IGZO (P2/m), V_Ga-V_O associate, with its cations ordered, on the O site with 2 Ga + 2 Zn neighbours at a mean 1.99 Å, net spin 1 μB at charge 0 and 0 μB at charge -1 | DFT-HSE06 (remark: such values missed their lab check) | reorganisation energy λ for q = 0, starting at the q = -1 equilibrium geometry: 0.79 eV | Huang-Rhys parameter for charge state 0, from the relaxed geometry of charge state -1: 26 | effective phonon energy ħΩ in charge state 0, along the 0/-1 configuration coordinate: 24 meV | reorganisation energy λ for q = -1, starting at the q = 0 equilibrium geometry: 1.19 eV | Huang-Rhys parameter for charge state -1, from the relaxed geometry of charge state 0: 35 | effective phonon energy ħΩ in charge state -1, along the 0/-1 configuration coordinate: 30 meV